Within HSE06-D3//r²SCAN+rVV10, WCl5 on bare alpha-Al2O3(0001) (coverage 0.73 per nm², reacted: split into WCl4 (on Al and O) and Cl (on Al), 1 W-Cl bond opened) (remark: not checked against measurements; other products may be lower) is found to have a reactive adsorption energy from the gas (negative if exothermic) of -3.56 eV.
HBr adsorbed on fluorinated wurtzite ZnO(10-10), with 11.9 F per nm² (coverage 0.75 per nm², reacted: split into Br (on Zn) and H (on O), 1 Br-H bond opened) was studied in rev-vdW-DF2//r²SCAN+rVV10 (remark: not checked against measurements; the surface is metastable, as it has a lower form; other products may be lower), where its reactive adsorption energy from the gas (negative if exothermic) equals -1.06 eV.